Calculated properties

| Formula | Space group | Case | Theory | Remark | Result |
|---|---|---|---|---|---|
| TiN2 | Pnnm, No. 58 | same cell size and shape as RuN2 | SCAN+rVV10 | - | density of states within about 0.2 eV of the Fermi level 0.106 states/eV per atom |
| FeTi4Zr2As2 | Amm2, No. 38 | - | PBEsol | - | density of states within about 0.2 eV of the Fermi level 0.960 states/eV per atom |
| RuZrSi | P-62m, No. 189 | sheared by +1.2% between the [1-100] and [0001] axes | r2SCAN | - | density of states within about 0.2 eV of the Fermi level 0.428 states/eV per atom; energy relative to the unstrained cell 0.906 meV/atom; shear stress 1.528 GPa |
| In3Ir3NbTa2 | Amm2, No. 38 | - | r2SCAN | - | density of states within about 0.2 eV of the Fermi level 0.396 states/eV per atom |
| Cu3Pt4 | I4/mmm, No. 139 | same cell size and shape as Au4Cu3 | optPBE-vdW | - | density of states within about 0.2 eV of the Fermi level 1.337 states/eV per atom |
| PdMn2Hf3 | P4/mmm, No. 123 | (110) biaxial strain, ε = +2% | PBEsol | - | density of states within about 0.2 eV of the Fermi level 0.638 states/eV per atom; energy relative to the unstrained cell 9.670 meV/atom; mean in-plane stress, positive in tension 4.666 GPa |
| CoPtFe3Mn | Pmm2, No. 25 | same cell size and shape as MnFe3PtPd | LDA | doubtful | density of states within about 0.2 eV of the Fermi level 1.090 states/eV per atom; spin polarisation near the Fermi level -7.59 %; largest spin moment on one atom 2.468 μB; magnetocrystalline anisotropy (positive for an easy axis) 0.007 meV/atom; magnetocrystalline anisotropy per volume (positive for an easy axis) 0.094 MJ/m³; orbital moment of the most magnetic element 0.018 μB |
| AsSe2 | P-3m1, No. 164 | - | AM05 | - | density of states within about 0.2 eV of the Fermi level 0.685 states/eV per atom |
| Al4Co2AgRu | I4/mmm, No. 139 | - | BLYP | - | density of states within about 0.2 eV of the Fermi level 0.419 states/eV per atom |
| CuCo2Ti3 | P4/mmm, No. 123 | sheared by +1.5% between the [001] and [100] axes | r2SCAN | - | density of states within about 0.2 eV of the Fermi level 1.160 states/eV per atom; energy relative to the unstrained cell 0.515 meV/atom; shear stress 0.840 GPa |
| Ca2RuRhO6 | C2/m | - | mBEEF | - | density of states within about 0.2 eV of the Fermi level 0.574 states/eV per atom |
| Au3Li2Ce | P4/mmm, No. 123 | - | LDA | - | density of states within about 0.2 eV of the Fermi level 1.006 states/eV per atom |
| Al5AuMoNb | Pmm2, No. 25 | - | r²SCAN-L | - | density of states within about 0.2 eV of the Fermi level 0.336 states/eV per atom |
| CoPtNi6 | P-6m2 | - | PBEsol | - | density of states within about 0.2 eV of the Fermi level 1.636 states/eV per atom; spin polarisation near the Fermi level -77.41 %; shear modulus (Hill average) 86.19 GPa; Young's modulus (Hill average) 230.5 GPa; elastic constant C11 378.8 GPa; elastic constant C12 181.0 GPa |
| ordered Sn0.25Ge0.75S | Pmmm, No. 47 | at 0.5 GPa | PBEsol | - | density of states within about 0.2 eV of the Fermi level 0.040 states/eV per atom |
| In2Fe | Fddd, No. 70 | - | optB88-vdW | not the ground state | density of states within about 0.2 eV of the Fermi level 0.908 states/eV per atom; spin polarisation near the Fermi level -52.11 %; largest spin moment on one atom 2.146 μB |